Calculated properties

* B2O3 (space group Pbcn): AFQMC on cohesion (against r2SCAN) correction by AFQMC to the cohesive energy -0.08 eV per atom
* Ti3MnO (space group Pm-3m): PBEsol+DMFT at 600 K with a fixed double counting, paramagnetic paramagnet's gap by DMFT 0.0 eV, instantaneous local moment by DMFT 3.26 μB, lasting local moment by DMFT 2.87 μB
* Cd2BeTe3 (space group Cmc21): r2SCAN+rVV10 density 5.71 g/cm³, energy above competing phases 13 meV/atom, cohesive energy 2.83 eV/atom
* Ba5GeN2 (space group P21/m): r2SCAN volume 35.5 Å³ per atom
* AgCo2InTe6 (space group P1): r2SCAN+rVV10 density 6.93 g/cm³, energy above competing phases 65 meV/atom, cohesive energy 3.26 eV/atom, states at Fermi level 0.19 per eV per atom
* Li2NiMo3N6 (space group P6322): r2SCAN (remark: the magnetic order is undecided) net moment 0.11 μB per atom
* Ba2GeTe2Se2 (space group P21/m): HSE06 calculated band gap 1.54 eV
* Zn3PoO6 (space group R3): r2SCAN bulk modulus 160 GPa
* InOsO4 (space group I41md): r2SCAN largest atomic moment 1.16 μB, magnetisation 0.00 T, lead of parallel spins over the best other order -228 meV per magnetic atom
* Al4TaNb3O16 (space group P2): r2SCAN shear modulus 124 GPa, Young's modulus 320 GPa
* LaMgGaTe4 (space group I-4): r2SCAN+rVV10 net moment 0.00 μB per atom
* Ca4V3O7 (space group Immm): r2SCAN+U bulk modulus 124 GPa
* BiAlO4 (space group I41md): r2SCAN+rVV10 energy of formation -1.92 eV per atom
* CaSiAs2S6 (space group P1): r2SCAN density 2.62 g/cm³, energy above competing phases 40 meV/atom, cohesive energy 3.80 eV/atom
* WTeO6 (space group Imma): an optimally tuned hybrid (PBE-based, with a spin-orbit correction) calculated excess of the least direct gap over the band gap, by the optimally tuned hybrid 0.29 eV
* Co4MnO8 (space group P21/c): r2SCAN density 6.25 g/cm³, energy above competing phases 29 meV/atom, cohesive energy 4.91 eV/atom
* LiFeTe2 (space group P-3m1): r2SCAN shear modulus 20 GPa, Young's modulus 52 GPa
* Ru3Bi5 (space group P-3): r2SCAN+rVV10 net moment 0.00 μB per atom
* Mn4N3 (space group C2/c): r2SCAN net moment 0.00 μB per atom
* Co4Rh7Zn2Ga6Ge (space group P4/mmm): r2SCAN energy of formation -0.47 eV per atom
* UCo (space group Fd-3m): r2SCAN density 16.65 g/cm³, cohesive energy 5.28 eV/atom, states at Fermi level 0.629 per eV per atom [lab value: UCo (body-centered cubic, I213): density = 15.37 g/cm³]
* Ba2MnF7 (space group P21/c): r2SCAN+U energy of formation -3.64 eV per atom
* Zn3TiO5 (space group Pca21): r2SCAN energy of formation -2.18 eV per atom
* CuHg3AlO5 (space group P1): r2SCAN+rVV10 net moment 0.00 μB per atom
* Fe2GaO4 (space group P4122): HSE06 largest atomic moment 3.81 μB, magnetisation 0.16 T, lead of parallel spins over the best other order -126 meV per magnetic atom [lab value: Fe2GaO4 (spinel, Fd-3m): saturation moment per atom = 0.667 μB (slowly cooled)]
* Cd4TlBiAs4 (space group P2/m): r2SCAN+rVV10 shear modulus 25 GPa, Young's modulus 65 GPa
* ZrTa2Zn (space group F-43m): r2SCAN energy of formation 0.10 eV per atom
* RhTaMoO7 (space group P21/c): r2SCAN+rVV10 density 7.22 g/cm³, energy above competing phases 62 meV/atom, cohesive energy 6.13 eV/atom
* ZrTi2C (space group Cm): r2SCAN net moment 0.00 μB per atom
* Sr2HfS4 (110) surface (space group I-42d): r2SCAN+rVV10 ionization potential 4.98 eV
* CaFeC2 (space group Cc): r2SCAN largest atomic moment 1.97 μB, magnetisation 0.00 T, lead of parallel spins over the best other order -2.7 meV per magnetic atom
* BiAlO3 (space group Pca21): r2SCAN density 6.04 g/cm³, energy above competing phases 73 meV/atom, cohesive energy 5.11 eV/atom [lab value: BiAlO3 (perovskite, R3c): density = 8.201 g/cm³ (from unit-cell volume)]